{"compound": "Er1 Mg1 S4 Y1", "space_group": "Imma, No. 74", "method": "DFT (r2SCAN)", "Mg–S nearest-neighbor distance [angstrom]": 2.49, "Er–S nearest-neighbor distance [angstrom]": 2.71, "Y–S nearest-neighbor distance [angstrom]": 2.73}
{"compound": "Ir2 Li1 Ta1", "space_group": "Fm-3m, No. 225", "method": "DFT (r2SCAN)", "Li–Ir nearest-neighbor distance [angstrom]": 2.65, "Ta–Ir nearest-neighbor distance [angstrom]": 2.65}
{"compound": "Al3 Er1 Ni2", "space_group": "P6/mmm, No. 191", "method": "DFT (r2SCAN)", "Ni–Al nearest-neighbor distance [angstrom]": 2.47, "Er–Ni nearest-neighbor distance [angstrom]": 2.79}
{"compound": "CH4FMgNa3O7P2", "space_group": "P21/m, No. 11", "method": "r²SCAN+rVV10", "H–O nearest-neighbor distance [angstrom]": 0.99, "H–C nearest-neighbor distance [angstrom]": 1.09, "P–O nearest-neighbor distance [angstrom]": 1.52, "Mg–F nearest-neighbor distance [angstrom]": 1.93, "Na–F nearest-neighbor distance [angstrom]": 2.17, "Na–O nearest-neighbor distance [angstrom]": 2.26}
{"compound": "Ga12 Pd1 Sc4", "space_group": "Im-3m, No. 229", "method": "DFT (r2SCAN)", "Pd–Ga nearest-neighbor distance [angstrom]": 2.47, "shortest Ga–Ga distance [angstrom]": 2.69, "Sc–Ga nearest-neighbor distance [angstrom]": 2.94}
{"compound": "Pt1 Ru1 V1 W1", "space_group": "Pmmm, No. 47", "method": "DFT (r2SCAN)", "V–Pt nearest-neighbor distance [angstrom]": 2.70, "W–Ru nearest-neighbor distance [angstrom]": 2.70}
{"compound": "Fe3 Ni4 V2", "space_group": "C2/m, No. 12", "method": "DFT (r2SCAN)", "shortest Ni–Ni distance [angstrom]": 2.49, "V–Fe nearest-neighbor distance [angstrom]": 2.50}
{"compound": "Au1 Cl4 P1", "space_group": "P21/c, No. 14", "method": "r²SCAN+rVV10", "P–Cl nearest-neighbor distance [angstrom]": 2.01, "Au–P nearest-neighbor distance [angstrom]": 2.20, "Au–Cl nearest-neighbor distance [angstrom]": 2.30}
{"compound": "N1 Sb1 Ti3", "space_group": "C2/m, No. 12", "method": "DFT (r2SCAN)", "Ti–N nearest-neighbor distance [angstrom]": 2.04, "Ti–Sb nearest-neighbor distance [angstrom]": 2.86}
{"compound": "Ba3 O8 Ti2 V1", "space_group": "P-3m1, No. 164", "method": "r²SCAN+U", "Ti–O nearest-neighbor distance [angstrom]": 1.78, "V–O nearest-neighbor distance [angstrom]": 2.15, "Ba–O nearest-neighbor distance [angstrom]": 2.48}
{"compound": "Ga5 Mg4 Zn2", "space_group": "P2/m, No. 10", "method": "DFT (r2SCAN)", "shortest Zn–Zn distance [angstrom]": 2.52, "Zn–Ga nearest-neighbor distance [angstrom]": 2.60, "shortest Ga–Ga distance [angstrom]": 2.72, "Mg–Zn nearest-neighbor distance [angstrom]": 2.87}
{"compound": "YPd3", "space_group": "I4/mmm", "method": "DFT (r2SCAN)", "shortest Pd–Pd distance [angstrom]": 2.89, "Y–Pd nearest-neighbor distance [angstrom]": 2.89}
{"compound": "monoclinic CsSnCl3", "method": "r²SCAN+rVV10", "Sn–Cl nearest-neighbor distance [angstrom]": 2.51, "Cs–Cl nearest-neighbor distance [angstrom]": 3.41}
{"compound": "Ni2 O6 Pu1", "space_group": "Pnnm, No. 58", "method": "r²SCAN+U", "Pu–O nearest-neighbor distance [angstrom]": 1.94, "Ni–O nearest-neighbor distance [angstrom]": 1.97}
{"compound": "Cu3 Ni1 Y3", "space_group": "C2/m, No. 12", "method": "DFT (r2SCAN)", "Ni–Cu nearest-neighbor distance [angstrom]": 2.38, "shortest Cu–Cu distance [angstrom]": 2.50, "Y–Ni nearest-neighbor distance [angstrom]": 2.81, "Y–Cu nearest-neighbor distance [angstrom]": 2.86}
{"compound": "PtAg4Au7", "space_group": "P-1", "method": "DFT (r2SCAN)", "Pt–Au nearest-neighbor distance [angstrom]": 2.86, "shortest Au–Au distance [angstrom]": 2.87, "Ag–Au nearest-neighbor distance [angstrom]": 2.88}
{"compound": "Cu3 O6 Pt1", "space_group": "R3, No. 146", "method": "DFT (r2SCAN)", "Cu–O nearest-neighbor distance [angstrom]": 1.96, "Pt–O nearest-neighbor distance [angstrom]": 2.00}
{"compound": "CsTl(NO3)2", "space_group": "C2/c", "method": "DFT (r2SCAN)", "N–O nearest-neighbor distance [angstrom]": 1.25, "Tl–O nearest-neighbor distance [angstrom]": 2.84, "Cs–O nearest-neighbor distance [angstrom]": 3.18}
{"compound": "Fe2 P2 Yb1", "space_group": "I4/mmm, No. 139", "method": "DFT (r2SCAN)", "Fe–P nearest-neighbor distance [angstrom]": 2.19, "Yb–P nearest-neighbor distance [angstrom]": 2.97}
{"compound": "ordered CaTe0.75S0.25", "space_group": "P2/c, No. 13", "method": "r²SCAN+rVV10", "Ca–S nearest-neighbor distance [angstrom]": 2.94, "Ca–Te nearest-neighbor distance [angstrom]": 3.06}
{"compound": "Ca2 Pd2 Si1", "space_group": "Immm, No. 71", "method": "DFT (r2SCAN)", "Pd–Si nearest-neighbor distance [angstrom]": 2.48, "Ca–Pd nearest-neighbor distance [angstrom]": 3.06}
{"compound": "TaVMo2", "space_group": "Pmma", "method": "DFT (r2SCAN)", "V–Mo nearest-neighbor distance [angstrom]": 2.60, "Ta–Mo nearest-neighbor distance [angstrom]": 2.74}
{"compound": "Ge1 N1 Pd1 Sr1", "space_group": "P4/nmm, No. 129", "method": "DFT (r2SCAN)", "Ge–N nearest-neighbor distance [angstrom]": 1.80, "Pd–Ge nearest-neighbor distance [angstrom]": 2.51, "Sr–N nearest-neighbor distance [angstrom]": 2.52}
{"compound": "Cr1 Pd4", "space_group": "I4/m, No. 87", "method": "DFT (r2SCAN)", "Cr–Pd nearest-neighbor distance [angstrom]": 2.74}